DFT results

Crystal  Symmetry  Case  Functional  Remark  Result
orthorhombic Ti₃CO₂  Fddd  (010) surface  RPBE  -  adsorption energy of whole N2 in RPBE -0.41 eV
tetragonal AgCuHgSiSe₄  I4̄  Cr_Si defect  the study of a defect (r2SCAN, against HSE06's band edges)  -  defect's formation energy in mid-gap, under the growth that favours it 0.99 eV
rhombohedral Ge₂TeSe  R3̄m  (101̄4) surface  HSE06, as a correction to r2SCAN+rVV10  the crystal distorts in a learned potential  ionisation energy by HSE06 at the most stable face 4.17 eV; electron affinity by HSE06 3.69 eV
Sr2Al6O11  Pnnm  interstitial Na  a hydrogen-like model (on r2SCAN's band mass)  a hydrogen-like estimate  defect's donor level, below the conduction-band bottom 0.05 eV; defect's deepest level, from the nearer band edge 0.05 eV